Computed values

* alpha-aluminium oxide (R-3c), substitutional Pt on the Al site, net spin 2 μB at charge -1 and 1 μB at charge -2: HSE06 (remark: one charge is never the lowest (negative U); such values missed their lab check) relaxation energy (charge -1, from the geometry of charge -2) 2.42 eV, Huang Rhys factor (charge -1, from the geometry of charge -2) 100, effective phonon energy (charge -1, along the -1/-2 configuration coordinate) 20 meV, relaxation energy (charge -2, from the geometry of charge -1) 1.77 eV, Huang Rhys factor (charge -2, from the geometry of charge -1) 99, effective phonon energy (charge -2, along the -1/-2 configuration coordinate) 14 meV